Computed values

Pb2V3TiGe2 (#156)
functional: r2SCAN
crystal density: 8.265 g cm⁻³
average distance from each atom to its closest neighbor: 2.587 Å
unit cell dimension a: 3.598 Å
unit-cell parameter c: 13.62 Å
average distance from the Pb site to its 6 nearest neighbors: 2.899 Å